DFT results

DFT (PBEsol) run on Y₃Fe₄Ga₄(001) surface [I4̄3m], d_slab = 7.3 Å finished: vacuum work function = 4.63 eV